Simulation summary

Ca4ZnSe5 (R-3m)
functional: DFT-r2SCAN
calculated density: 4.196 g cm⁻³
mean nearest-neighbor separation: 2.888 Å
cell parameter a: 4.112 Å
c: 50.30 Å
average Ca-site bond length (6 nearest neighbors): 2.946 Å

SrZrBi2O8 (C2/m)
functional: DFT-PBEsol
remark: doubtful: it relaxed to a cell whose proportions differ from the given one's by over 8%
calculated bandgap energy: 0.1 eV

InGaS3 (P63/mmc)
functional: DFT-r2SCAN
CBM effective mass: 0.07 m₀

Ru2GaAl (P4/mmm)
functional: DFT-PBEsol
remark: without LO-TO splitting
highest-frequency Γ mode without LO–TO splitting: 326 1/cm